Compound	Symmetry	Method	Computed bandgap energy [eV]
CdTa2O6	C2/m, No. 12	DFT-HSE06	5.38
Ti2NiPd	Cmmm, No. 65	HSE12	0.00